First-principles data

Calculations on HfCp2(NH)Cl adsorbed on Hf/N-terminated HfN(100) with rev-vdW-DF2 yield a longest C-C bond length within the adsorbate of 1.46 Å, a Hf-Cl bond length within the adsorbate of 2.83 Å and a Hf-N bond length within the adsorbate of 2.01 Å.